Simulation summary

Calculations on ZrNiAl-type HfRuP (geometry optimized at the r²SCAN level) with DFT (r2SCAN) yield a G/A (ballistic) across (0001) of 0.723 ×10¹⁵ S/m², a G/A (ballistic) across (10-10) of 0.279 ×10¹⁵ S/m², a G/A (ballistic) across (11-20) of 0.279 ×10¹⁵ S/m² and a G/A (ballistic) across (10-11) of 0.631 ×10¹⁵ S/m².
With DFT (PBEsol), we obtain for antifluorite Rh2P (geometry optimized at the r²SCAN level) a G/A (ballistic) across (001) of 0.799 ×10¹⁵ S/m², a G/A (ballistic) across (110) of 0.771 ×10¹⁵ S/m² and a G/A (ballistic) across (111) of 0.782 ×10¹⁵ S/m².
Calculations on LuPt2B [P6_222] (geometry optimized at the r²SCAN level) with LAK yield a G/A (ballistic) across (0001) of 0.130 ×10¹⁵ S/m², a G/A (ballistic) across (10-10) of 0.117 ×10¹⁵ S/m², a G/A (ballistic) across (11-20) of 0.115 ×10¹⁵ S/m² and a G/A (ballistic) across (10-11) of 0.127 ×10¹⁵ S/m².
With DFT (r2SCAN), we obtain for ZrPt [Cmcm] (r2SCAN structure, axes a < c < b) (remark: the lattice has imaginary phonons at 295 K in one or more functionals) a G/A (ballistic) across (001) of 0.354 ×10¹⁵ S/m², a G/A (ballistic) across (100) of 0.503 ×10¹⁵ S/m², a G/A (ballistic) across (010) of 0.368 ×10¹⁵ S/m², a G/A (ballistic) across (110) of 0.494 ×10¹⁵ S/m², a G/A (ballistic) across (101) of 0.480 ×10¹⁵ S/m² and a G/A (ballistic) across (011) of 0.349 ×10¹⁵ S/m².
With LAK, we obtain for ScRhSi [Pnma] (r2SCAN structure, axes b < a < c) a G/A (ballistic) across (001) of 0.254 ×10¹⁵ S/m², a G/A (ballistic) across (100) of 0.223 ×10¹⁵ S/m², a G/A (ballistic) across (010) of 0.345 ×10¹⁵ S/m², a G/A (ballistic) across (110) of 0.319 ×10¹⁵ S/m², a G/A (ballistic) across (101) of 0.265 ×10¹⁵ S/m² and a G/A (ballistic) across (011) of 0.338 ×10¹⁵ S/m².
With DFT (PBEsol), we obtain for Ca2Pd2Ge [Fdd2] (r2SCAN structure, axes c < a < b) a G/A (ballistic) across (001) of 0.104 ×10¹⁵ S/m², a G/A (ballistic) across (100) of 0.171 ×10¹⁵ S/m², a G/A (ballistic) across (010) of 0.207 ×10¹⁵ S/m², a G/A (ballistic) across (110) of 0.189 ×10¹⁵ S/m², a G/A (ballistic) across (101) of 0.124 ×10¹⁵ S/m² and a G/A (ballistic) across (011) of 0.123 ×10¹⁵ S/m².
Calculations on LuCoC2 [Amm2] (structure optimized with r2SCAN, axes chosen so that c > b > a) with DFT (PBEsol) yield a G/A (ballistic) across (001) of 0.319 ×10¹⁵ S/m², a G/A (ballistic) across (100) of 0.502 ×10¹⁵ S/m², a G/A (ballistic) across (010) of 0.282 ×10¹⁵ S/m², a G/A (ballistic) across (110) of 0.443 ×10¹⁵ S/m², a G/A (ballistic) across (101) of 0.471 ×10¹⁵ S/m² and a G/A (ballistic) across (011) of 0.336 ×10¹⁵ S/m².
Calculations on Zr3Al [Pm-3m] (r2SCAN structure) with hybrid DFT (HSE06) yield a G/A (ballistic) across (001) of 0.515 ×10¹⁵ S/m², a G/A (ballistic) across (110) of 0.513 ×10¹⁵ S/m² and a G/A (ballistic) across (111) of 0.497 ×10¹⁵ S/m².
Calculations on L21 LuAu2In (geometry optimized at the r²SCAN level) with LAK yield a G/A (ballistic) across (001) of 0.662 ×10¹⁵ S/m², a G/A (ballistic) across (110) of 0.671 ×10¹⁵ S/m² and a G/A (ballistic) across (111) of 0.710 ×10¹⁵ S/m².
Calculations on Ni2B [I4/mcm] (geometry optimized at the r²SCAN level) with hybrid DFT (HSE06) yield a G/A (ballistic) across (001) of 1.07 ×10¹⁵ S/m², a G/A (ballistic) across (100) of 0.835 ×10¹⁵ S/m², a G/A (ballistic) across (110) of 0.895 ×10¹⁵ S/m², a G/A (ballistic) across (101) of 1.03 ×10¹⁵ S/m² and a G/A (ballistic) across (111) of 1.02 ×10¹⁵ S/m².
Calculations on B2 LaZn (geometry optimized at the r²SCAN level) with DFT (PBEsol) (remark: the lattice has imaginary phonons at 295 K in one or more functionals) yield a G/A (ballistic) across (001) of 0.604 ×10¹⁵ S/m², a G/A (ballistic) across (110) of 0.666 ×10¹⁵ S/m² and a G/A (ballistic) across (111) of 0.684 ×10¹⁵ S/m².
With r²SCAN + SOC, we obtain for beta-LiSn (geometry optimized at the r²SCAN level) a G/A (ballistic) across (001) of 0.354 ×10¹⁵ S/m², a G/A (ballistic) across (100) of 0.360 ×10¹⁵ S/m², a G/A (ballistic) across (110) of 0.378 ×10¹⁵ S/m², a G/A (ballistic) across (101) of 0.361 ×10¹⁵ S/m² and a G/A (ballistic) across (111) of 0.378 ×10¹⁵ S/m².
Calculations on Lu3TlC [Pm-3m] (geometry optimized at the r²SCAN level) with r²SCAN + SOC (remark: its Fermi surface is small, so slight doping could change this greatly) yield a G/A (ballistic) across (001) of 0.0222 ×10¹⁵ S/m², a G/A (ballistic) across (110) of 0.0208 ×10¹⁵ S/m² and a G/A (ballistic) across (111) of 0.0213 ×10¹⁵ S/m².
Calculations on Zr2Ni3Si4 [Cmce] (r2SCAN structure, axes a < c < b) with DFT (r2SCAN) yield a G/A (ballistic) across (111) of 0.409 ×10¹⁵ S/m².
With DFT (PBEsol), we obtain for cubic Laves phase SrPd2 [Fd-3m] (geometry optimized at the r²SCAN level) a G/A (ballistic) across (001) of 0.314 ×10¹⁵ S/m², a G/A (ballistic) across (110) of 0.313 ×10¹⁵ S/m² and a G/A (ballistic) across (111) of 0.316 ×10¹⁵ S/m².
Calculations on Lu3Ni2Ge3 [Cmcm] (r2SCAN structure, axes a < b < c) with DFT (r2SCAN) yield a G/A (ballistic) across (001) of 0.201 ×10¹⁵ S/m², a G/A (ballistic) across (100) of 0.319 ×10¹⁵ S/m², a G/A (ballistic) across (010) of 0.257 ×10¹⁵ S/m², a G/A (ballistic) across (110) of 0.309 ×10¹⁵ S/m², a G/A (ballistic) across (101) of 0.309 ×10¹⁵ S/m² and a G/A (ballistic) across (011) of 0.235 ×10¹⁵ S/m².